Formula	Case	Method	Remark	Apparent reaction barrier measured from the isolated neutral dangling bond and gaseous NH3 [eV]
dangling bond of C3≡Si• type near the Al2O3/4H-SiC(0001) interface	0.8 Å into the 4H-SiC from interface 1, the Si face, (0001), of 4H-SiC against Al2O3, total charge 0, reaction: Si• + NH3 → Si-NH2 + H	LC-ωPBE	one path at one site in one model; an end point may not be fully relaxed; more than one step, with one saddle converged; not checked against measurements	1.19